Within SOGGA, NbRu2Al (space group Fm-3m) is found to have a near-Fermi-level density of states (DOS, window half-width ≈ 0.4 eV) of 0.125 states/eV per atom. Within PET-OMat-S (machine-learned potential), the (100) surface of Co2Pt2Cu3 (space group C2/m) (10.2 Å film) is found to have a specific surface energy of 2.0 J m⁻². Within DFT-r2SCAN, TiNbMo₆ (space group P4/mmm) is found to have a near-Fermi-level density of states (DOS, window half-width ≈ 0.4 eV) of 0.619 states/eV per atom. Within r2SCAN+rVV10, CsAuSe₃ (space group C2/c) is found to have a heat of formation of -0.6 eV per atom. Within DFT-HSE06, the (100) surface of BaCrS2 (space group P4/nmm) (9.1 Å film) is found to have a largest local magnetic moment (spin contribution) of 3.499 Bohr magnetons. ordered TiSi₁.₂₅Ge₀.₇₅ (space group Cm) was studied in SG4, where its volume per atom equals 15 Å³/atom. Within TM, the (100) surface of BaPdP (space group I41md) (8.7 Å film) is found to have an E_vac − E_F of 2.7 eV. The point defect Cr_Te (site 3 of 3) in monoclinic arsenic telluride (1-in-18 replacement) was studied in PBEsol+SOC (remark: doubtful: the moment doesn't fit the electron count, so bands are partly filled on this k-mesh), where its theoretical E_gap (HOMO-LUMO) equals 0.000 eV.